First-principles data

We ran r2SCAN+rVV10 on silver copper magnesium oxide (Ag10Cu8Mg2O15) (No. 88) and found that its calculated density is 6.75 g/cc, its ΔE vs. competing phases is 75 meV atom⁻¹, its cohesive energy E_c is 3.90 eV/atom and its N(E_F) is 0.00 per eV per atom. We ran r2SCAN+U on magnesium cobalt oxide (MgCo2O3) (No. 36) and found that its calculated density is 4.41 g/cc and its ΔE vs. competing phases is 44 meV atom⁻¹. When bismuth copper oxide (BiCu4O3) (No. 2) is calculated with r2SCAN+rVV10, the calculated density is 7.74 g/cc, the ΔE vs. competing phases is 209 meV atom⁻¹, the cohesive energy E_c is 3.98 eV/atom and the N(E_F) is 0.13 per eV per atom. When In5Ge3 (P21/m) is calculated with DFT (r2SCAN), the calculated density is 6.33 g/cc, the cohesive energy E_c is 2.94 eV/atom and the N(E_F) is 0.29 per eV per atom. We ran r2SCAN+U on Ca4MgFe8O17 (C2) and found that its calculated density is 4.23 g/cc and its ΔE vs. competing phases is 17 meV atom⁻¹. When MgAl2SiO6 (No. 19) is calculated with DFT (r2SCAN), the calculated density is 3.37 g/cc, the ΔE vs. competing phases is 24 meV atom⁻¹ and the cohesive energy E_c is 6.23 eV/atom. We ran r2SCAN+U on Mo2O5 (Cccm) and found that its calculated density is 3.24 g/cc and its ΔE vs. competing phases is 72 meV atom⁻¹. When VRh2Pt (P4/mmm) is calculated with DFT (r2SCAN), the calculated density is 13.54 g/cc, the ΔE vs. competing phases is -3 meV atom⁻¹, the cohesive energy E_c is 5.78 eV/atom and the N(E_F) is 0.82 per eV per atom. Experimentally, Ni3Al (Pm-3m) has a density of 7.4 g/cm³ (L12) and a cohesive energy of 4.62 eV per atom (L1_2). We ran DFT (r2SCAN) on L12 trinickel aluminide and found that its calculated density is 7.69 g/cc, its ΔE vs. competing phases is -34 meV atom⁻¹, its cohesive energy E_c is 4.81 eV/atom and its N(E_F) is 0.51 per eV per atom. We ran r2SCAN+rVV10 on Bi2SiS5 (P21/c) and found that its calculated density is 4.74 g/cc, its ΔE vs. competing phases is 31 meV atom⁻¹ and its cohesive energy E_c is 3.70 eV/atom. We ran DFT (r2SCAN) on LiGdHfO4 (Pnma) and found that its calculated density is 7.45 g/cc, its ΔE vs. competing phases is 3 meV atom⁻¹ and its cohesive energy E_c is 6.78 eV/atom. When niobium molybdenum oxide (Nb2MoO7) (No. 1) is calculated with r2SCAN+rVV10, the calculated density is 5.59 g/cc, the ΔE vs. competing phases is 53 meV atom⁻¹, the cohesive energy E_c is 6.60 eV/atom and the N(E_F) is 0.09 per eV per atom. Experimentally, CrO(OH) (bracewellite, Pnma) has a density of 4.47 g/cm³ (single crystal). We ran r2SCAN+U on CrO(OH) (Pmn21) and found that its calculated density is 4.51 g/cc and its ΔE vs. competing phases is -12 meV atom⁻¹. We ran DFT (r2SCAN) on Cu2MgO3 (Pmmn) and found that its calculated density is 5.54 g/cc and its cohesive energy E_c is 4.47 eV/atom. We ran DFT (r2SCAN) on strontium niobium nitride (Sr2NbN3) (No. 15) (spin polarization neglected) and found that its calculated density is 4.85 g/cc and its cohesive energy E_c is 5.36 eV/atom. Measurements on GeI2 (P-3m1) find a cohesive energy of 2.31 eV per atom (heats of formation). When germanium diiodide (No. 227) is calculated with DFT (r2SCAN), the calculated density is 4.84 g/cc, the ΔE vs. competing phases is -13 meV atom⁻¹ and the cohesive energy E_c is 2.44 eV/atom. When Ca5CAs2 (No. 14) is calculated with DFT (r2SCAN), the calculated density is 3.00 g/cc and the ΔE vs. competing phases is 68 meV atom⁻¹. We ran OFR2 on Ti3V2Os3 intermetallic (No. 166) and found that its calculated density is 11.93 g/cc and its N(E_F) is 0.55 per eV per atom. We ran DFT (r2SCAN) on strontium cadmium sulfide (SrCdS2) (No. 186) and found that its calculated density is 4.05 g/cc and its cohesive energy E_c is 3.71 eV/atom. We ran r2SCAN+rVV10 on scandium indium antimonide (ScInSb2) (No. 6) and found that its calculated density is 5.65 g/cc, its ΔE vs. competing phases is 52 meV atom⁻¹, its cohesive energy E_c is 3.73 eV/atom and its N(E_F) is 0.14 per eV per atom. When PrY3H6 (P-3m1) is calculated with r2SCANh, the calculated density is 4.81 g/cc and the ΔE vs. competing phases is 10 meV atom⁻¹. We ran r2SCAN+rVV10 on praseodymium zirconium chloride (PrZrCl7) (No. 131) and found that its calculated density is 2.38 g/cc and its ΔE vs. competing phases is 138 meV atom⁻¹. We ran DFT (r2SCAN) on magnesium cadmium silicide (MgCdSi) (No. 129) and found that its calculated density is 4.25 g/cc, its ΔE vs. competing phases is 100 meV atom⁻¹, its cohesive energy E_c is 2.48 eV/atom and its N(E_F) is 0.07 per eV per atom. We ran DFT (r2SCAN) on scandium indium nitride (Sc2InN3) (No. 164) and found that its calculated density is 5.80 g/cc, its ΔE vs. competing phases is 67 meV atom⁻¹ and its cohesive energy E_c is 5.56 eV/atom. Measurements on Ta2O5 (rhombic) find a cohesive energy of 7.1745 eV per atom (0 K). Measurements on Ta2O5 (tetragonal (high)) find a density of 8.5 g/cm³. When Ta2O5 (C2/m) is calculated with DFT (r2SCAN), the calculated density is 7.59 g/cc and the cohesive energy E_c is 7.38 eV/atom. We ran DFT (r2SCAN) on NbNi2Pd9 intermetallic (No. 164) and found that its calculated density is 11.10 g/cc, its ΔE vs. competing phases is 85 meV atom⁻¹, its cohesive energy E_c is 4.53 eV/atom and its N(E_F) is 0.83 per eV per atom. We ran DFT (r2SCAN) on lanthanum silver ruthenium oxide (LaAgRuO4) (No. 14) and found that its calculated density is 7.19 g/cc, its ΔE vs. competing phases is 71 meV atom⁻¹, its cohesive energy E_c is 5.37 eV/atom and its N(E_F) is 0.18 per eV per atom. When silver platinum gold oxide (AgPtAuO2) (No. 164) is calculated with DFT (r2SCAN), the calculated density is 11.67 g/cc, the ΔE vs. competing phases is 158 meV atom⁻¹, the cohesive energy E_c is 3.78 eV/atom and the N(E_F) is 0.13 per eV per atom. When scandium niobium oxide (ScNbO3) (No. 1) is calculated with DFT (r2SCAN), the calculated density is 5.33 g/cc and the cohesive energy E_c is 7.05 eV/atom. We ran DFT (r2SCAN) on indium carbide (In3C) (No. 164) and found that its calculated density is 7.23 g/cc, its cohesive energy E_c is 3.08 eV/atom and its N(E_F) is 0.304 per eV per atom. We ran DFT (r2SCAN) on Er2Mn3Al intermetallic (No. 166) and found that its calculated density is 7.45 g/cc, its ΔE vs. competing phases is 5 meV atom⁻¹ and its N(E_F) is 0.80 per eV per atom. When Ta2SbO7 (No. 148) is calculated with r2SCAN+rVV10, the calculated density is 7.63 g/cc, the ΔE vs. competing phases is 313 meV atom⁻¹, the cohesive energy E_c is 6.29 eV/atom and the N(E_F) is 0.19 per eV per atom.